DFT results

PBEsol predicts that tetragonal Hf8Pd in I4/mmm, tetragonal (P = 3 GPa) has a lowest q = 0 optical phonon frequency ν_opt (minus sign if imaginary) of -43.91 cm-1.
MACE-MPA-0 (machine-learned potential) predicts that La4Mg3Ga in R-3m (+3% uniaxial strain along [1-100]) has a lowest q = 0 optical phonon frequency ν_opt (minus sign if imaginary) of 54.61 cm-1.
r2SCAN predicts that Al4SiC4 in P63mc (-1.5% biaxial strain in the (0001) plane) has a lowest q = 0 optical phonon frequency ν_opt (minus sign if imaginary) of 84.39 cm-1.
SevenNet-l3i5 (machine-learned potential) predicts that tetragonal MgIn2GeN4 in I-42m, tetragonal has a lowest q = 0 optical phonon frequency ν_opt (minus sign if imaginary) of 130.0 cm-1.